DFT results

## Ba2RuPbO6 in P4/mmm
vdW-DF-C09 results
volume per atom: 14.8 Å3/atom

## NiAsSe3 in C2/m
rev-vdW-DF2 results
density of states N(E) averaged over approximately E_F ± 0.2 eV: 0.597 states/eV per atom

## α-GaAsO4
PBEsol results
calculated direct gap E_g,dir: 2.965 eV

## GaAl5N6 in P3m1
PBE results
remark: doubtful: it includes the strain energy of another functional's geometry
ΔE_f: -1.17 eV per atom

## CoVO4 in Cmmm
LDA results
theoretical density: 5.497 g cm⁻³
nearest-neighbor distance averaged over all atoms: 1.842 Å
lattice parameter a: 6.109 Å
lattice parameter b: 6.180 Å
cell length c: 2.782 Å
average nearest-neighbor distance at the 6-coordinate Co site: 1.837 Å

## CdSiNSb in P3m1, -0.75% uniaxial strain parallel to [1-100]
PBE results
volume per atom: 21.7 Å3/atom

## SnPtS4 in P2/m, -2.25% biaxial strain in the (001) plane
GW (G0W0@PBE) results
calculated bandgap: 1.34 eV

## CaMgNCl in I-4m2
PBE results
ΔE_f: -1.10 eV per atom